Calculated properties

r2SCAN gives the niobium ruthenium silicide NbRuSi [P4/nmm, no. 129] an out-of-plane (c-axis) ρλ product of 16.70 10⁻¹⁶ Ω m².
Hartree-Fock gives AgNaCdSiS$_4$ [I$\bar{4}$, no. 82] (using the AgCuCdSiS$_4$ cell parameters) (remark: doubtful: it relaxed to a cell whose proportions differ from the given one's by over 8%) a calculated direct gap E$_g$,dir of 9.354 eV.
PET-MAD-S 1.6 (machine-learned potential) predicts that Al$_8$Ga intermetallic [I4/mmm, no. 139] has an incompressibility of 78 GPa.
PBEsol gives BeRu3Ti4 [Im-3m] a mass per unit volume of 7.555 g cm⁻³, a mean distance to the closest neighbouring atom of 2.620 Å, a unit-cell parameter a of 6.050 Å, an average distance between Be and its 8 nearest neighbours of 2.620 Å and an average distance between Ru and its 8 nearest neighbours of 2.620 Å.